Computed values

r²SCAN predicts that In4 Sc5 (P6<sub>3</sub>/mcm, No. 193) has an average atomic basin volume of scandium from Bader analysis of 13.8 Å³ and an average atomic basin volume of indium from Bader analysis of 34.6 Å³.